Simulation summary

We ran GLLB-SC on SrPbS2 in R-3m and found that its calculated minimum vertical band gap is 3.283 eV. When cesium lead bromide (CsPbBr<sub>3</sub>) in I4/mcm ((110) biaxial strain, ε = +0.8%) is calculated with DFT-r2SCAN, the perpendicular strain ε<sub>⊥</sub> along the (110) normal is -0.458 %. When Al2Ga2GeSb2Te in C2 is calculated with DFT-PBEsol, the harmonic mean of the directional hole effective masses is 0.224 m0, the Hill-averaged shear modulus G<sub>H</sub> is 29.44 GPa, the Young's modulus E in the Hill approximation is 74.33 GPa, the highest zone-center phonon frequency of the computed cell is 349.4 cm-1, the mixing enthalpy with respect to I-42m Ga<sub>4</sub>GeSb<sub>2</sub>Te and I-42m Al<sub>4</sub>GeSb<sub>2</sub>Te is 2.140 meV atom⁻¹ and the VRH Poisson's ratio is 0.263. When Ga2Al2NSb3 in R3m is calculated with DFT-HSE06, the cell volume per atom is 25 A^3/atom.